zinc-blende VN [F-43m] | PBE (remark: doubtful) | formation energy per atom -0.88 eV per atom [measured: VN (B1, Fm-3m): formation enthalpy = -217.3 kJ/mol, or -1.126 eV/atom]